Calculated properties

[HSE06] SiP2 (Pnma), temperature: 300: c-axis κl at T = 300 K obtained by solving the BTE at the HSE06 level = 22.46 W m-1 K-1
[r2SCAN] cubic Be4MgPt (F-43m): ρ_calc = 6.96 g/cm^3, ΔE vs. competing phases = -27 meV per atom, cohesive energy per atom = 4.26 eV/atom
[G₀W₀@r2SCAN] tetragonal AgAuZn2 (P4/mmm): hot-electron lifetime at 2 eV (G0W0) = 19.8 fs, single-shot GW inelastic MFP of excited electrons at 2 eV = 24.8 nm, single-shot GW inelastic MFP of excited electrons at 5 eV = 5.6 nm, quasihole lifetime at 2 eV from one-shot GW = 13.1 fs, hole IMFP at 2 eV (G0W0) = 14.0 nm
[r2SCAN+rVV10] tetragonal Mo3Sb5Te2(211) slab (I4/mmm): surface energy = 1.27 J/m^2